* Fe2O3(0001) (R-3c, #167), thickness t = 6.6 Å: DFT (r2SCAN) density of states within about 0.2 eV of the Fermi level 0.556 states/eV per atom, spin polarisation near the Fermi level -46.74 %, largest spin moment on one atom 3.730 μB
* Hf3Pd2NiGaAl2, (010) film, about 12 Å thick ({10-10} on the underlying hexagonal axes), with Cu for the outermost Pd: optB88-vdW density of states within about 0.2 eV of the Fermi level 0.626 states/eV per atom
* Pd: OFR2 density of states within about 0.2 eV of the Fermi level 2.241 states/eV per atom, mean Fermi velocity 2.875 10⁵ m/s
* ordered Hf0.5Zr1.5S3(010) (C2/m, #12), thickness t = 21.3 Å: hybrid DFT (HSE06) density of states within about 0.2 eV of the Fermi level 0.269 states/eV per atom
* NbTaVC3 (I4mm, #107): vdW-DF2 density of states within about 0.2 eV of the Fermi level 0.432 states/eV per atom
* Pt2TaSSe5 (Cm, #8), 2D sheet, 2-layer-thick film: HSE06+D3(BJ) density of states within about 0.2 eV of the Fermi level 0.303 states/eV per atom
* Au6Pd2Cr(010) (C2/m, #12), thickness t = 4.0 Å: hybrid DFT (HSE06) (remark: not the ground state) density of states within about 0.2 eV of the Fermi level 0.295 states/eV per atom, spin polarisation near the Fermi level 6.74 %, largest spin moment on one atom 4.068 μB
* ZnHf3O (Cmcm, #63): DFT (PBEsol) density of states within about 0.2 eV of the Fermi level 0.595 states/eV per atom, shear modulus (Hill average) 84.51 GPa, Young's modulus (Hill average) 215.7 GPa, Poisson's ratio (Hill average) 0.276, longitudinal speed of sound in a polycrystal 4.601 km/s, transverse speed of sound in a polycrystal 2.559 km/s
* GaNi2Y, slab cut parallel to the (11-20) plane, thickness ≈ 12 Å, indices referred to the ordered cell, Sn substituted for the outermost Ga: hybrid DFT (HSE06) density of states within about 0.2 eV of the Fermi level 0.485 states/eV per atom
* VTaB3 (Cmcm, #63): optB88-vdW density of states within about 0.2 eV of the Fermi level 0.339 states/eV per atom
* ordered Hf0.5Ti1.5CN(110) (P4mm, #99), thickness t = 6.5 Å: DFT (r2SCAN) density of states within about 0.2 eV of the Fermi level 0.286 states/eV per atom
* NbTi2Ge6 (C222, #21): r²SCAN+D3(BJ) density of states within about 0.2 eV of the Fermi level 0.322 states/eV per atom
* NbRu2Fe (P4/mmm), (110) surface, 4.4 Å film: hybrid DFT (HSE06) density of states within about 0.2 eV of the Fermi level 0.633 states/eV per atom, spin polarisation near the Fermi level 1.75 %, largest spin moment on one atom 3.584 μB
* BaAg3Sb2 (C2/m), (110) surface, 13.2 Å film: DFT (r2SCAN) density of states within about 0.2 eV of the Fermi level 0.174 states/eV per atom
* Co2Cr (Cmcm, #63): DFT (r2SCAN) density of states within about 0.2 eV of the Fermi level 1.062 states/eV per atom
* FeZr2Si2 (P4/mbm, #127): DFT (LDA) density of states within about 0.2 eV of the Fermi level 0.562 states/eV per atom
* Zr6CN2(10-10) (P-31m, #162), thickness t = 4.9 Å: r²SCAN+SOC density of states within about 0.2 eV of the Fermi level 0.820 states/eV per atom
* Ba2Au5Ga (I4mm), (100) surface, 9.8 Å film: hybrid DFT (HSE06) density of states within about 0.2 eV of the Fermi level 0.294 states/eV per atom
* B2 TlLi(110), thickness t = 21.7 Å: DFT (r2SCAN) (remark: doubtful) density of states within about 0.2 eV of the Fermi level 0.302 states/eV per atom
* AgNi2Zr2(101) (P4/mbm, #127), thickness t = 8.9 Å: EV93 density of states within about 0.2 eV of the Fermi level 0.924 states/eV per atom
* AgNiCaGe(101) (P4/nmm, #129), thickness t = 11.0 Å: hybrid DFT (HSE06) density of states within about 0.2 eV of the Fermi level 0.338 states/eV per atom
* PtCu8 (I4/mmm): hybrid DFT (HSE06) density of states within about 0.2 eV of the Fermi level 0.213 states/eV per atom
* IrK2Cl2Br4(001) (C2/m, #12), thickness t = 11.7 Å: DFT (PBEsol) density of states within about 0.2 eV of the Fermi level 0.748 states/eV per atom, spin polarisation near the Fermi level -53.35 %, largest spin moment on one atom 0.503 μB
* Nb3Ti2N5(010) (C2/m, #12), thickness t = 8.6 Å: hybrid DFT (HSE06) density of states within about 0.2 eV of the Fermi level 0.280 states/eV per atom